First-principles data

Within MACE-MPA-0 (machine-learned potential), orthorhombic Ge3Hf3Ti2Zr [Amm2] is found to have a bulk modulus B of 146 GPa. Within DFT (r2SCAN), BaAcO2I [I4mm] is found to have a bulk modulus B of 35 GPa.